compound & symmetry & functional & remark & result \\
\hline
Sr$_{2}$PrSbO$_{6}$ & No. 14 & r2SCAN meta-GGA & - & electron effective mass 0.60 mₑ \\
MgRhGe & No. 62 & r2SCAN meta-GGA & - & EFG tensor eigenvalue V$_{zz}$ for Mg -1.12 ×10²¹ V/m²; magnesium electric field gradient (EFG) asymmetry parameter 0.02; Mg quadrupolar coupling constant C$_{Q}$ (absolute value) 5.41 MHz; highest zero-field quadrupole resonance frequency of the Mg nuclei 1.62 MHz; EFG tensor eigenvalue V$_{zz}$ for Rh -3.12 ×10²¹ V/m²; rhodium electric field gradient (EFG) asymmetry parameter 0.79 \\
Sr$_{2}$PdSn$_{2}$ & No. 12 & r2SCAN meta-GGA & - & CIELAB lightness L* 74; colour parameter a* -4; yellowness (b*) 0.00; CIELAB chroma C* 4 \\
NiIr2F8 & C2/m & r2SCAN+U & - & number of 3d electrons per nickel atom in filled states 8.1; occupied Ni 3d band centre relative to the VBM -3.43 eV; number of 5d electrons per iridium atom in filled states 6.7; occupied Ir 5d band centre relative to the VBM -3.43 eV; number of 2p electrons per fluorine atom in filled states 5.6; occupied F 2p band centre relative to the VBM -4.72 eV \\
monoclinic InORb$_3$S$_2$ & C2/m & r2SCAN+rVV10 shifted to the HSE06 gap & - & threshold energy for direct absorption of 1 per micrometer 3.40 eV; calculated energy difference ΔE (absorption onset minus band gap) 0.27 eV; threshold energy for direct absorption of 10 per micrometer 4.07 eV; direct-transition absorption coefficient α(589 nm) 0.00 per μm; ideal solar conversion efficiency of a 0.5 micron thick PV cell without phonon-assisted absorption 1.6 % \\
V3O5F & P-1 & r2SCAN+U & - & m$_{e}$* (DOS) 2.8 mₑ; conduction band effective density of states N$_{c}$ at 300 K 1.2e+20 cm⁻³; energy of the next same-spin conduction band above the lowest conduction band 0.01 eV; E$_{CBM}$(opposite spin) − E$_{CBM}$ 1.08 eV; effective mass of holes 2.1 mₑ; valence-band density-of-states effective mass 3.3 mₑ \\
Li$_{6}$Np$_{2}$O$_{7}$ & No. 2 & r2SCAN meta-GGA & - & m$_{e}$* along b 5.0 mₑ \\
BaGdI$_{4}$ & No. 15 & r2SCAN+rVV10 & - & average Bader volume per Ba atom 28.6 Å3; average Bader volume per Gd atom 20.3 Å3; average Bader volume per I atom 45.9 Å3 \\
BaLa$_{4}$Mn$_{5}$O$_{15}$ & No. 12 & r2SCAN+U & - & number of 5p electrons per barium atom in filled states 5.9; normalized first moment of the occupied Ba 5p projected density of states about E$_{F}$ -12.21 eV; number of 5d electrons per lanthanum atom in filled states 1.1; normalized first moment of the occupied La 5d projected density of states about E$_{F}$ -4.46 eV; number of 4f electrons per lanthanum atom in filled states 0.2; normalized first moment of the occupied La 4f projected density of states about E$_{F}$ -3.50 eV \\
VRh$_{6}$Sb & No. 123 & r2SCAN meta-GGA & - & density of states at the Fermi energy including spin-orbit interaction 0.55 per eV per atom \\
FeCr$_{2}$TiO$_{6}$ & No. 1 & r2SCAN+U & - & avg. Bader charge (Fe) 1.49 e; avg. Bader charge (Cr) 1.87 e; avg. Bader charge (Ti) 2.35 e; avg. Bader charge (O) -1.27 e \\
Pd$_{2}$AuAs & No. 63 & r2SCAN meta-GGA & - & unscreened plasma frequency 4.10 eV; rms electron group velocity at E$_{F}$ 6.16 ×10⁵ m/s; ρλ 19.2 ×10⁻¹⁶ Ω m²; smallest intraband plasma frequency 3.59 eV; highest plasma frequency ω$_{p}$ in any direction 4.60 eV; ρλ product along the best axis 17.2 ×10⁻¹⁶ Ω m² \\
DyErGeCl$_{2}$ & No. 156 & HSE06 hybrid DFT & 4f levels left out & calculated E$_{g}$^dir 0.91 eV \\
NiRh$_{5}$In$_{6}$ & No. 10 & r2SCAN meta-GGA & - & shear modulus μ 60.3 GPa; Young's modulus 161 GPa; Poisson's ratio ν 0.34; D$_{calc}$ 10.7 g cm⁻³; incompressibility K 164 GPa; universal anisotropy index (5G_V/G$_{R}$ + K$_{V}$/K$_{R}$ − 6) 1.1 \\
La6MnSn2S14 & P3 & HSE06 hybrid DFT & - & calculated electronic band gap 2.70 eV \\
AgCd$_{2}$GaSe$_{2}$S$_{2}$ & No. 6 & r2SCAN+rVV10 & - & R(450 nm) 24 %; R(550 nm) 23 %; R(633 nm) 22 %; R(650 nm) 22 % \\
AgSb$_{2}$TeSe$_{3}$ & No. 166 & r2SCAN+rVV10 & - & R(450 nm) 50 %; R(550 nm) 46 %; R(633 nm) 45 %; R(650 nm) 44 % \\
Fe$_{2}$Pd$_{8}$Pt & No. 71 & r2SCAN meta-GGA & - & Fe 3d PDOS at E$_{F}$ (states/eV/Fe atom) 0.47; Pd 4d PDOS at E$_{F}$ (states/eV/Pd atom) 0.38; Pt 5d PDOS at E$_{F}$ (states/eV/Pt atom) 0.82 \\
LaMnNi4H7 & F-43m & r2SCAN meta-GGA & - & volume per atom 8.5 Å3/atom \\
YCu$_{2}$GaAl & No. 129 & r2SCAN meta-GGA & - & ε$_{2}$ at 0.5 eV excluding the intraband (Drude) term 53; ε$_{2}$ at 0.75 eV excluding the intraband (Drude) term 35; ε$_{2}$ at 1 eV excluding the intraband (Drude) term 24; ε$_{2}$ at 1.25 eV excluding the intraband (Drude) term 22; ε$_{2}$ at 1.5 eV excluding the intraband (Drude) term 19; ε$_{2}$ at 2 eV excluding the intraband (Drude) term 7.1 \\
VB$_{4}$O$_{7}$ & No. 63 & r2SCAN+U & - & m*$_{h}$,b 50 mₑ \\
Ni$_{2}$Au$_{2}$In & No. 127 & r2SCAN meta-GGA & - & EFG tensor eigenvalue V$_{zz}$ for Ni -2.44 ×10²¹ V/m²; nickel electric field gradient (EFG) asymmetry parameter 0.85; Ni quadrupolar coupling constant C$_{Q}$ (absolute value) 9.54 MHz; highest zero-field quadrupole resonance frequency of the Ni nuclei 5.32 MHz; EFG tensor eigenvalue V$_{zz}$ for In 22.3 ×10²¹ V/m²; indium electric field gradient (EFG) asymmetry parameter 0.00 \\
Sc$_{2}$IrIn$_{8}$ & No. 123 & r2SCAN meta-GGA & - & ε$_{1}$ at 633 nm -5.1; ε″(633 nm) 28 \\
TiV$_{2}$Cl$_{6}$ & No. 12 & r2SCAN+U+rVV10 & - & valence-band density-of-states effective mass 13 mₑ; valence-band effective DOS at 300 K 1.2e+21 cm⁻³; spacing between the uppermost valence band and the next one of like spin 0.08 eV \\